{"compound": "amorphous In-Ga-Zn oxide (In:Ga:Zn = 1:3:2)", "system": "Zn atom (bonded to 4 O; 3.79 Å from the defect) at an O vacancy holding one H (charge -1; as H on metal; the missing O was bonded to 1 In, 1 Ga and 1 Zn; nearest metals Zn at 1.8 Å, In at 2.3 Å, Ga at 2.8 Å, Zn at 3.2 Å and Ga at 3.5 Å)", "method": "r2SCAN", "remark": "not checked against measurements; a learned potential made the glass; metals trap two of the electrons, and in HSE06 such forms are almost never as stable as charge +1; includes a lasting rearrangement of the glass; without the cell's charged background, about 0.2 eV higher per unit of positive charge; with the core hole its sign may differ", "Zn 1s binding energy shift in the initial-state approximation, relative to the Zn mean in the pristine film [eV]": 0.23, "initial-state Zn 1s core-level binding energy shift relative to the same atom in the defect-free structure [eV]": -0.09}
{"compound": "a-InZnO (In:Zn = 1:3)", "system": "Zn atom (bonded to 4 O; 3.16 Å from the defect) at an O vacancy (charge +2; the missing O was bonded to 2 In and 2 Zn; nearest metals In at 2.1 Å, Zn at 2.6 Å, Zn at 2.6 Å, In at 2.7 Å and Zn at 3.2 Å)", "method": "r2SCAN", "remark": "not checked against measurements; a learned potential made the glass; includes a lasting rearrangement of the glass; without the cell's charged background, about 0.2 eV higher per unit of positive charge; with the core hole its sign may differ", "Zn 1s binding energy shift in the initial-state approximation, relative to the Zn mean in the pristine film [eV]": -0.32, "initial-state Zn 1s core-level binding energy shift relative to the same atom in the defect-free structure [eV]": -0.29}
{"compound": "a-InGaZnO4 at a low density of 5.24 g/cm³", "system": "Zn atom (bonded to 4 O; 3.43 Å from the defect) at interstitial H (charge +1; as a hydroxyl; nearest metals Ga at 2.4 Å, In at 2.6 Å, Zn at 3.2 Å, Zn at 3.4 Å and Ga at 3.8 Å)", "method": "r2SCAN", "remark": "not checked against measurements; a learned potential made the glass; the structure isn't a minimum in HSE06; without the cell's charged background, about 0.2 eV higher per unit of positive charge; with the core hole its sign may differ", "Zn 1s binding energy shift in the initial-state approximation, relative to the Zn mean in the pristine film [eV]": -0.13, "initial-state Zn 1s core-level binding energy shift relative to the same atom in the defect-free structure [eV]": 0.13}
{"compound": "a-GaZnO (Ga:Zn = 1:1)", "system": "Zn atom (bonded to 4 O; 2.27 Å from the defect) at interstitial H (charge -1; as H on metal; nearest metals Zn at 1.7 Å, Zn at 1.9 Å, Zn at 2.3 Å, Zn at 2.8 Å and Zn at 3.0 Å)", "method": "r2SCAN", "remark": "not checked against measurements; a learned potential made the glass; usually not the lowest form at this charge; includes a lasting rearrangement of the glass; without the cell's charged background, about 0.2 eV higher per unit of positive charge; with the core hole its sign may differ", "Zn 1s binding energy shift in the initial-state approximation, relative to the Zn mean in the pristine film [eV]": -0.31, "initial-state Zn 1s core-level binding energy shift relative to the same atom in the defect-free structure [eV]": 0.03}